According to r²SCAN, tetragonal Ca4Mg(001) surface (space group P-421c, no. 114) (7.7 Å thick film) has a surface formation energy of 0.61 J m⁻².
At the r²SCAN+rVV10 level, orthorhombic ZrNiGe(001) surface (space group Pnma, no. 62) (10.9 Å thick film) shows a surface formation energy of 2.73 J m⁻².
At the GGA-PBEsol level, rhombohedral Sc4Ir3Ag(11-20) surface (space group R-3m, no. 166) (4.6 Å thick film) shows a surface formation energy of 1.56 J m⁻².
According to HSE, orthorhombic AgBiSF2(100) surface (space group Cmcm, no. 63) (7.6 Å thick film) has a surface formation energy of 0.15 J m⁻².